Calculated properties

Within LDA, Sb$_4$Te$_3$SeBr$_4$ (P3m1) is found to have a hole mass (harmonic mean over directions) of 0.644 m_e, a shear modulus (Hill average) of 16.75 GPa, a Young's modulus (Hill average) of 42.33 GPa, an elastic constant C11 of 65.47 GPa, an elastic constant C12 of 19.11 GPa and an elastic constant C13 of 18.27 GPa.
copper zirconium fluoride (CuZrF$_6$) (C2/m) was studied in PBEsol+U (remark: doubtful), where its hole mass (harmonic mean over directions) equals 1.393 m_e.
potassium lithium silver selenide (K$_4$Li$_3$AgSe$_4$) (I$\bar{4}$2m) was studied in vdW-DF (remark: doubtful), where its hole mass (harmonic mean over directions) equals 0.772 m_e.
Within LDA, K$_2$HF (R$\bar{3}$m) is found to have a hole mass (harmonic mean over directions) of 3.319 m_e.